First-principles data

HfTiCN (Pmma) by PBEsol -> min. optical phonon freq. at Γ (imag. as negative) 142.2 1/cm, electron-phonon coupling strength λ 0.869, 300 K electron mean free path 3.273 nm
AlCuY2 (Fm-3m) by PBEsol -> density of states N(E) averaged over approximately EF ± 0.2 eV 0.911 states/eV per atom, average electron speed at the Fermi level 2.450 10⁵ m/s, polycrystalline shear modulus in the Voigt-Reuss-Hill approximation 32.24 GPa, Young's modulus E in the Hill approximation 83.81 GPa, elastic constant C11 96.63 GPa, elastic constant C12 56.38 GPa
Pb5C4Ge (I-4) by PBEsol -> elastic constant C33 119.9 GPa, elastic constant C44 61.17 GPa, VRH Poisson's ratio 0.253, polycrystalline longitudinal sound velocity 3.861 km s⁻¹, polycrystalline shear wave velocity 2.220 km s⁻¹, elastic Debye temperature θD 268.0 K
Ga4InAs5 (Imm2) by PET-MAD-S 1.6 (machine-learned potential) -> elastic Debye temperature θD 301.8 K